First-principles data

Within r2SCAN meta-GGA, vacancy-mediated Sb diffusion in CTi in Fm-3m (replacing carbon, with a carbon-site vacancy as its partner) is found to have an antimony Bader net charge in the minimum-energy state of -0.71 e, a m_Sb, lowest-energy state of 0 Bohr magnetons, a ΔV_rel (ground state) of 21.1 Å³, a shortest Sb–Ti interatomic distance in the most stable configuration of 2.41 angstrom and a shortest Sb–C interatomic distance in the most stable configuration of 3.04 angstrom.